{"formula": "Cu₂GaLaO₇Sr₂", "sg": "#46", "xc": "r2SCAN and HSE06", "largest shear thickness coupling k2 [%]": 2.0, "largest clamped film e31f [C/m²]": 0.58, "largest harvesting figure [GPa]": 2.3}
{"formula": "BiGeO₆Sb", "sg": "#149", "xc": "DFT-r2SCAN", "largest shear thickness coupling k2 [%]": 0.5, "largest clamped film e31f [C/m²]": 0.42, "largest harvesting figure [GPa]": 0.91}
{"formula": "AgGaMg₂S₄", "sg": "#121", "xc": "DFT-r2SCAN", "largest shear thickness coupling k2 [%]": 3.5, "largest clamped film e31f [C/m²]": 0.27, "largest harvesting figure [GPa]": 1.1}
{"formula": "SSe₃W₂", "sg": "#187", "xc": "r2SCAN+rVV10 and r2SCAN", "largest shear thickness coupling k2 [%]": 0.0, "largest clamped film e31f [C/m²]": 0.00, "largest harvesting figure [GPa]": 0}
{"formula": "FeO₅PZn", "sg": "#9", "xc": "r2SCAN+U and HSE06", "largest shear thickness coupling k2 [%]": 9.7, "largest clamped film e31f [C/m²]": 1.24, "largest harvesting figure [GPa]": 10.9}
{"formula": "CdZnO2", "sg": "P3m1", "xc": "DFT-r2SCAN", "largest shear thickness coupling k2 [%]": 19.8, "largest clamped film e31f [C/m²]": 1.41, "largest harvesting figure [GPa]": 18.4}
{"formula": "4H-I₂Pb", "sg": "#186", "xc": "r2SCAN+rVV10 and r2SCAN", "largest shear thickness coupling k2 [%]": 0.4, "largest clamped film e31f [C/m²]": 0.07, "largest harvesting figure [GPa]": 0.04}
{"formula": "CdMgS₂", "sg": "#122", "xc": "DFT-r2SCAN", "largest shear thickness coupling k2 [%]": 4.7, "largest clamped film e31f [C/m²]": 0.32, "largest harvesting figure [GPa]": 1.5}
{"formula": "AsCrTe", "sg": "#198", "xc": "r2SCAN and PBEsol+U", "largest shear thickness coupling k2 [%]": 0.0, "largest clamped film e31f [C/m²]": 0.06, "largest harvesting figure [GPa]": 0.02}
{"formula": "MoO₃", "sg": "#173", "xc": "DFT-r2SCAN", "largest shear thickness coupling k2 [%]": 52.5, "largest clamped film e31f [C/m²]": 2.98, "largest harvesting figure [GPa]": 39.4}
{"formula": "half-Heusler PtSbSc", "sg": "#216", "xc": "DFT-r2SCAN", "largest shear thickness coupling k2 [%]": 0.1, "largest clamped film e31f [C/m²]": 0.11, "largest harvesting figure [GPa]": 0.1}
{"formula": "DyNiBi", "sg": "F-43m", "xc": "DFT-r2SCAN", "largest shear thickness coupling k2 [%]": 0.4, "largest clamped film e31f [C/m²]": 0.25, "largest harvesting figure [GPa]": 0.31}
{"formula": "Ca₂Nb₂O₇", "sg": "#4", "xc": "DFT-r2SCAN", "largest shear thickness coupling k2 [%]": 1.8, "largest clamped film e31f [C/m²]": 0.87}
{"formula": "PtSeSn", "sg": "#29", "xc": "DFT-r2SCAN", "largest shear thickness coupling k2 [%]": 0.3, "largest clamped film e31f [C/m²]": 0.27, "largest harvesting figure [GPa]": 0.28}
{"formula": "BeCdS₂", "sg": "#26", "xc": "DFT-r2SCAN", "largest shear thickness coupling k2 [%]": 1.3, "largest clamped film e31f [C/m²]": 0.30, "largest harvesting figure [GPa]": 1.2}
{"formula": "MgZn4O5", "sg": "P3m1", "xc": "DFT-r2SCAN", "largest shear thickness coupling k2 [%]": 16.7, "largest clamped film e31f [C/m²]": 1.34, "largest harvesting figure [GPa]": 21.1}
{"formula": "B₂K₃Nb₃O₁₂", "sg": "#157", "xc": "DFT-r2SCAN", "largest shear thickness coupling k2 [%]": 25.7, "largest clamped film e31f [C/m²]": 2.29, "largest harvesting figure [GPa]": 17.0}
{"formula": "InSbSe", "sg": "#8", "xc": "r2SCAN+rVV10 and r2SCAN", "largest shear thickness coupling k2 [%]": 6.0, "largest clamped film e31f [C/m²]": 0.35, "largest harvesting figure [GPa]": 0.82}
{"formula": "BaGa₁₂O₁₉", "sg": "#186", "xc": "DFT-r2SCAN", "largest shear thickness coupling k2 [%]": 1.0, "largest clamped film e31f [C/m²]": 0.33, "largest harvesting figure [GPa]": 0.92}
{"formula": "LiClO₄·3H₂O", "sg": "#186", "xc": "r2SCAN+rVV10 and r2SCAN", "largest shear thickness coupling k2 [%]": 0.2, "largest clamped film e31f [C/m²]": 0.05, "largest harvesting figure [GPa]": 0.05}
{"formula": "La₃PSe₆", "sg": "#36", "xc": "r2SCAN+rVV10 and r2SCAN", "largest shear thickness coupling k2 [%]": 0.7, "largest clamped film e31f [C/m²]": 0.17, "largest harvesting figure [GPa]": 0.27}
{"formula": "GeSe", "sg": "#160", "xc": "DFT-r2SCAN", "largest shear thickness coupling k2 [%]": 39.7, "largest clamped film e31f [C/m²]": 2.92, "largest harvesting figure [GPa]": 18.5}
{"formula": "Ca3Mo2O7", "sg": "Cc", "xc": "r2SCAN+U and HSE06", "largest shear thickness coupling k2 [%]": 1.3, "largest clamped film e31f [C/m²]": 0.60, "largest harvesting figure [GPa]": 2.4}
{"formula": "AgScV2O7", "sg": "C2", "xc": "DFT-r2SCAN", "largest shear thickness coupling k2 [%]": 4.6, "largest clamped film e31f [C/m²]": 0.60, "largest harvesting figure [GPa]": 2.5}
{"formula": "Ge₄Se₉", "sg": "#29", "xc": "r2SCAN+rVV10 and r2SCAN", "largest shear thickness coupling k2 [%]": 0.5, "largest clamped film e31f [C/m²]": 0.04, "largest harvesting figure [GPa]": 0.02}
{"formula": "Sb₂Sr₂Zn", "sg": "#36", "xc": "r2SCAN+rVV10 and r2SCAN", "largest shear thickness coupling k2 [%]": 18.4, "largest clamped film e31f [C/m²]": 1.15, "largest harvesting figure [GPa]": 7.7}
{"formula": "Cu2ZnGeTeS3", "sg": "Cm", "xc": "DFT-r2SCAN", "largest shear thickness coupling k2 [%]": 0.1, "largest clamped film e31f [C/m²]": 0.07, "largest harvesting figure [GPa]": 0.1}
{"formula": "As₄Ga₄SZn", "sg": "#160", "xc": "DFT-r2SCAN", "largest shear thickness coupling k2 [%]": 0.6, "largest clamped film e31f [C/m²]": 0.20, "largest harvesting figure [GPa]": 0.4}
{"formula": "AsMgPSn", "sg": "#24", "xc": "r2SCAN+rVV10 and r2SCAN", "largest shear thickness coupling k2 [%]": 0.3, "largest clamped film e31f [C/m²]": 0.11, "largest harvesting figure [GPa]": 0.1}
{"formula": "c-N₄Zr₃", "xc": "DFT-r2SCAN", "largest shear thickness coupling k2 [%]": 1.8, "largest clamped film e31f [C/m²]": 1.02, "largest harvesting figure [GPa]": 2.6}
{"formula": "GaPS₂Se₂", "sg": "#1", "xc": "r2SCAN+rVV10 and r2SCAN", "largest shear thickness coupling k2 [%]": 0.7, "largest clamped film e31f [C/m²]": 0.17, "largest harvesting figure [GPa]": 0.34}
{"formula": "GeSe₄Zn₂", "sg": "#82", "xc": "DFT-r2SCAN", "largest shear thickness coupling k2 [%]": 0.3, "largest clamped film e31f [C/m²]": 0.09, "largest harvesting figure [GPa]": 0.1}